{"compound": "Ag4 S4 Sb1", "space_group": "Cmcm", "method": "DFT-r2SCAN", "interband ε2 (3 eV)": 5.6, "interband ε2 (5 eV)": 6.9}
{"compound": "Hg1 Pd6 Ti1", "space_group": "P4/mmm", "method": "DFT-r2SCAN", "volume [Å³ per atom]": 15.5}
{"compound": "Au2 Ba3 In4", "space_group": "C2/m", "method": "DFT-r2SCAN", "states at the Fermi level per eV per atom of its element (Ba 5d)": 0.55, "states at the Fermi level per eV per atom of its element (Au 5d)": 0.075, "states at the Fermi level per eV per atom of its element (In 5s)": 0.036, "states at the Fermi level per eV per atom of its element (In 5p)": 0.83}
{"compound": "Ba1 Bi1 Sb1", "space_group": "Cmcm", "method": "r2SCAN+rVV10", "permittivity at 633 nm (ε1)": 1.0, "permittivity at 633 nm (ε2)": 8.3}
{"compound": "At1 K1 O3", "space_group": "R3m", "method": "r2SCAN shifted to the HSE06 gap + spin-orbit coupling", "calculated onset above band gap [eV]": 0.00, "onset of direct absorption at 10 per μm [eV]": 2.26, "direct absorption at 589 nm [per μm]": 6.8, "efficiency of an ideal solar cell 0.5 μm thick by direct absorption [%]": 31.2}
{"compound": "Sc4Ge3", "space_group": "I-43d", "method": "DFT-r2SCAN", "plasma frequency [eV]": 0.75, "rms Fermi velocity [×10⁵ m/s]": 2.10, "resistivity times mean free path [×10⁻¹⁶ Ω m²]": 247}
{"compound": "C6H16N6NiS2", "space_group": "P-1", "method": "r2SCAN+rVV10", "mean Bader charge (Ni) [e]": 0.71, "mean Bader charge (C) [e]": 0.55, "mean Bader charge (N) [e]": -0.98, "mean Bader charge (H) [e]": 0.15, "mean Bader charge (S) [e]": -0.26}
{"compound": "Br5 Mn1 Tl3", "space_group": "I4/mcm", "method": "r2SCAN+U+rVV10 shifted to the HSE06 gap", "refractive index at long wavelengths": 2.17, "electronic permittivity": 4.70, "refractive index at 589 nm": 2.27, "birefringence at long wavelengths": 0.052, "birefringence at 589 nm": 0.067, "Abbe number": 16}
{"compound": "Cs1 Gd1 Mg1 Se3", "space_group": "Cmcm", "method": "r2SCAN+rVV10", "energy above hull [meV/atom]": 14, "cohesive energy [eV/atom]": 4.32, "density [g/cm³]": 4.86}
{"compound": "Cs1 Hf1 Li1 Se3", "space_group": "Cmcm", "method": "r2SCAN+rVV10", "calculated least direct gap [eV]": 1.51, "calculated band gap with spin-orbit coupling [eV]": 1.32}
{"compound": "Ca3Ag4Zn4", "space_group": "C2/m", "method": "DFT-r2SCAN", "interband ε2 (3 eV)": 3.3, "interband ε2 (5 eV)": 3.5}
{"compound": "Ag1 Ba4 Pd2", "space_group": "Cm", "method": "DFT-r2SCAN", "electrons per atom (filled shells, Ba 5p)": 6.0, "band centre from the Fermi level (filled shells, Ba 5p) [eV]": -14.27, "electrons per atom (filled shells, Pd 4d)": 9.7, "band centre from the Fermi level (filled shells, Pd 4d) [eV]": -2.67, "electrons per atom (filled shells, Ag 4d)": 9.9, "band centre from the Fermi level (filled shells, Ag 4d) [eV]": -4.97}
{"compound": "Bi4 Sn1 Sr2", "space_group": "I4/mmm", "method": "r2SCAN+rVV10", "electrons per atom (filled shells, Sn 5s)": 1.8, "band centre from the Fermi level (filled shells, Sn 5s) [eV]": -6.90, "electrons per atom (filled shells, Sn 5p)": 2.6, "band centre from the Fermi level (filled shells, Sn 5p) [eV]": -2.51, "electrons per atom (filled shells, Bi 6s)": 1.9, "band centre from the Fermi level (filled shells, Bi 6s) [eV]": -10.83}
{"compound": "Ag1 Au4 Cu7", "space_group": "C2/m", "method": "DFT-r2SCAN", "permittivity at 633 nm (ε1)": -12, "permittivity at 633 nm (ε2)": 10}
{"compound": "Ru3 Sb2 Sc3 Si1", "space_group": "P-62m", "method": "DFT-r2SCAN", "plasma frequency [eV]": 3.75, "rms Fermi velocity [×10⁵ m/s]": 5.77, "resistivity times mean free path [×10⁻¹⁶ Ω m²]": 20.7, "lowest plasma frequency [eV]": 1.17, "highest plasma frequency [eV]": 6.29, "resistivity times mean free path along best axis [×10⁻¹⁶ Ω m²]": 7.54}
{"compound": "lanthanum(III) fluoride", "space_group": "Pnma", "method": "DFT-r2SCAN", "distance to the next valence band [eV]": 0.00}